Calculated properties

With rev-vdW-DF2, we obtain for SiHI$_{2}$ adsorbed on CsCl-type RuSi(110), Ru/Si termination, F precoverage 12.3 nm⁻² (cell cross-section 0.97 nm^2) (remark: the surface itself rearranges; the layer rearranges into a lower form than its reference; the layer has a lower arrangement that the search missed; may include a further rebuilding of the surface) a Si-H bond length of the adsorbed species of 1.66 Å.